{"formula": "double perovskite Ba2MnMoO6(100) slab", "case": "outermost layer MnMoO4, subsurface O, from the bulk band edges", "xc": "r²SCAN+U", "IP [eV]": 5.54}
{"formula": "Y6C3Te2", "sg": "C2/m, #12", "case": "V(C)⁰, 4g position, fractional coordinates 0, 0.33, 0, C-rich chemical potential", "xc": "r2SCAN", "unrelaxed formation energy E_f [eV]": 2.42, "change in net magnetisation [Bohr magnetons]": 0.4}
{"formula": "Y8Ge3AsTe4(0001) slab", "sg": "R-3m, #166", "case": "outermost layer half a plane of Te, subsurface 4 Y", "xc": "r²SCAN+rVV10", "γ_avg [J m⁻²]": 1.18, "mean direction-averaged surface stress (tensile positive) [N/m]": 0.0}
{"formula": "ReAl12", "sg": "Im-3", "case": "(100) surface, ending in 4 Al over ReAl4", "xc": "r2SCAN", "surface energy per unit area [J m⁻²]": 1.30}
{"formula": "Sr10(PO4)6S", "sg": "P-3, #147", "case": "V(O)⁰, 6g position, fractional coordinates 0.1, 0.38, 0.07, O-rich chemical potential", "xc": "r2SCAN", "unrelaxed formation energy E_f [eV]": 5.48, "change in net magnetisation [Bohr magnetons]": 0.0}
{"formula": "Al4B6O15", "sg": "R3", "case": "B on Al's site, site 3a at 0 0 0", "xc": "r²SCAN with HSE06 band edges", "zero-phonon line energy E_ZPL for capture of a hole by the defect with charge -1 [eV]": 5.92, "lattice relaxation energy for hole capture by the -1 charge state [eV]": 2.03, "mean phonon energy E_ph for capture of a hole by the -1 charge state [meV]": 100, "classical barrier ΔE_b for non-radiative hole capture in the -1 charge state [eV]": 1.87, "photoluminescence peak energy for radiative recombination of a valence-band hole with the defect in charge state -1 [eV]": 3.89, "spectral width of the emission at T = 300 K (h⁺ capture, initial q = -1) [eV]": 1.08}
{"formula": "C10H12Br10S8(010) slab", "sg": "P-1, #2", "case": "outermost layer 2 H, subsurface S", "xc": "r²SCAN+rVV10", "surface energy per unit area [J m⁻²]": 0.15}
{"formula": "skutterudite iridium triarsenide", "case": "S(As)", "xc": "r²SCAN with HSE06 band edges", "charge-state transition level (0/-1) referenced to the VBM [eV]": 0.09, "charge-state transition level (0/-1) under the CBM [eV]": 0.67}